First-principles data

## Si3Ge3N8 in Cc, +1.8% shear strain between [001] and [010]
r²SCAN+rVV10 results
mean electron effective mass: 0.38 electron masses

## ordered Hf₀.₅Zr₀.₅O₂ in P2₁/c
DFT-LDA results
remark: doubtful
mean electron effective mass: 0.74 electron masses